Computed values

Compound, Case, Method, Remark, Result
amorphous SiO2 of low density, "one triplet O2 molecule, at one cell's lowest site, centred 3.25 Å from the nearest atom of the undisturbed glass, closest contact O to O 3.19 Å, at rest", r²SCAN+rVV10, the glass is a bond-switching model; the search can miss sites where the gas takes an electron or reacts, "highest harmonic normal-mode frequency of the gas species with the glass network fixed 1640 cm^-1; guest harm. vib. freq. (2nd highest, glass fixed) 70 cm^-1; 3rd highest guest harmonic frequency in the frozen-host approximation 50 cm^-1; 4th highest harmonic vibrational wavenumber of the guest in the rigid glass 50 cm^-1; 5th highest harmonic vibrational wavenumber of the guest in the rigid glass 50 cm^-1"
amorphous organosilicate dielectric (SiCOH) averaging 0.67 methyl groups per silicon atom (simulated as Si27C18O45H54), "one NH3 molecule, at one cell's bottleneck, centred 1.89 Å from the nearest atom of the undisturbed glass, closest contact H to H 1.87 Å, at the transition state", r²SCAN+rVV10, the glass is a bond-switching model; a lower path may be missing, "highest harmonic normal-mode frequency of the gas species with the glass network fixed 3630 cm^-1; guest harm. vib. freq. (2nd highest, glass fixed) 3570 cm^-1; 3rd highest guest harmonic frequency in the frozen-host approximation 3470 cm^-1; 4th highest harmonic vibrational wavenumber of the guest in the rigid glass 1660 cm^-1; 5th highest harmonic vibrational wavenumber of the guest in the rigid glass 1640 cm^-1; 6th highest harmonic vibrational wavenumber of the guest in the rigid glass 1070 cm^-1"